SCAN predicts that GaInTe2 (space group #140) (at 4 GPa, started as I4/mcm) (remark: doubtful: it includes the strain energy of another functional's geometry) has an enthalpy relative to the I222 structure of -53.98 meV/atom.